DFT results

- Ir₅Sb₃Te₅Se₂ (space group Cm): r2SCAN+rVV10 net spin moment 0.00 μB/atom
- CrU(PO4)2 (space group Cm): r2SCAN+U (remark: the magnetic order is undecided) net spin moment 0.17 μB/atom
- AlScTe₂Cl₂ (space group P3m1): r2SCAN+D4 net spin moment 0.00 μB/atom
- NiB (space group P6₃/mmc): r2SCAN meta-GGA net spin moment 0.00 μB/atom